| Formula | Space group | System | Method | Result |
|---|---|---|---|---|
| Cd2SeTe | P3m1 | +0.8% biaxial strain in the (0001) plane | PET-OMAD-S+D3(BJ) (machine-learned potential) | energy relative to the unstrained cell 0.925 meV/atom; mean in-plane stress, positive in tension 0.604 GPa |
| orthorhombic Sc₂GaN₃ | Immm | +3.6% uniaxial deformation along [100] | GGA-PBEsol | energy relative to the unstrained cell 15.44 meV/atom; uniaxial stress, positive in tension 12.64 GPa |
| trigonal HgZnSe₂ | P3m1 | (0001) plane strained biaxially by +1% | Stillinger-Weber (force field) | energy relative to the unstrained cell 1.746 meV/atom; mean in-plane stress, positive in tension 1.100 GPa |
| InGaSSe | - | sheet, -1.5% equibiaxial in-plane strain | GGA-PBEsol | energy relative to the unstrained cell 4.138 meV/atom; mean in-plane stress, positive in tension -1.378 N/m |
| Ga4TeSe3 | P3m1 | +1.5% uniaxial strain along [1-100], other dimensions held | PET-OMAD-S+D3(BJ) (machine-learned potential) | energy relative to the unstrained cell 1.446 meV/atom; uniaxial stress, positive in tension 1.266 GPa |
| NaNO2 | Imm2 | +1.6% uniaxial strain along [010] | DFT-LDA | energy relative to the unstrained cell 0.513 meV/atom; uniaxial stress, positive in tension 1.023 GPa |
| hexagonal CdSe | - | uniaxially strained by +2% along [0001], zero transverse strain | GGA-PBE | energy relative to the unstrained cell 2.601 meV/atom; uniaxial stress, positive in tension 1.431 GPa |
| monoclinic Ga₄SbP₃As₂ | Cm | (001) plane strained biaxially by -2% | GGA-PBEsol | energy relative to the unstrained cell 5.139 meV/atom; mean in-plane stress, positive in tension -1.789 GPa |
| Sn3SiGe4 | Cm | +1% biaxial strain in the (001) plane, other dimensions held | GFN1-xTB (tight binding) | energy relative to the unstrained cell 2.395 meV/atom; mean in-plane stress, positive in tension 1.395 GPa |
| calcite-type GaBO₃ | - | (0001) plane strained biaxially by -1.5% | PET-OMat-S (machine-learned potential) | energy relative to the unstrained cell 5.496 meV/atom; mean in-plane stress, positive in tension -6.669 GPa |
| orthorhombic CsRbPdIBr₅ | Imm2 | +1.5% shear deformation between [010] and [100] | PET-OMat-S (machine-learned potential) | energy relative to the unstrained cell 0.115 meV/atom; shear stress 0.067 GPa |
| Pb6HgZnSe8 | P2/m | -2.4% biaxial strain in the (001) plane | MACE-MPA-0 (machine-learned potential) | energy relative to the unstrained cell 4.226 meV/atom; mean in-plane stress, positive in tension -0.936 GPa |